{"formula": "LaYAl2O6", "sg": "R32, No. 155", "xc": "PBEsol", "remark": "doubtful: it includes the strain energy of another functional's geometry", "energy of mixing from LaAlO3 and YAlO3 in the R-3c structure [meV/atom]": 15.68}